Simulation summary

crystal & space group & system & functional & remark & result & experiment \\
\hline
TaGeSi & P3212 & - & LDA & doubtful & density of states within about 0.2 eV of the Fermi energy 0.367 states/eV per atom & - \\
orthorhombic TaNbO$_5$ & Pmc2$_1$, orthorhombic & - & MACE-MPA-0 (machine-learned potential) & doubtful: it relaxed to a cell whose proportions differ from the given one's by over 8% & isotropic shear modulus μ (Hill approximation) 19.75 GPa; Hill-averaged Young's modulus 50.16 GPa; enthalpy of mixing ΔH$_{mix}$ from the Pbam end members Ta$_2$O$_5$ and Nb$_2$O$_5$ 0.259 meV per atom & - \\
rhombohedral Ga$_2$AsSb (11$\bar{2}$0) surface & R3m, rhombohedral & thickness t = 6.3 Å & PBE & - & CBM depth below vacuum 4.68 eV & - \\
TaW2CN2 & Cm & - & PBE & - & enthalpy of formation -0.52 eV per atom & - \\
Co & Fm-3m & (111) surface, 10.0 Å film & PW91 & doubtful: it includes the strain energy of another functional's geometry & E$_{surf}$ 2.06 J m⁻² & Co (Fm-3m): mean surface energy = 2.282 J/m² (high temperature, near melting point) \\
rhombohedral Hf$_2$Zr$_2$CN$_3$ & R3m, rhombohedral & N-site O (next to 3 Hf and 3 Zr), doped with 16.7% oxygen & PBEsol & - & density of states within about 0.4 eV of the Fermi energy 0.315 states/eV per atom & - \\
hexagonal Y$_2$In (11$\bar{2}$0) surface & P6$_3$/mmc, hexagonal & thickness t = 10.6 Å & PW91 & - & workfunction 3.47 eV & - \\
rhombohedral NaScO$_2$ & R$\bar{3}$m, rhombohedral & +4.5% biaxial strain in the (0001) plane & PBE & - & computed widest band gap in the vicinity of the Fermi level 4.030 eV; computed highest occupied to lowest unoccupied eigenvalue gap 4.030 eV & - \\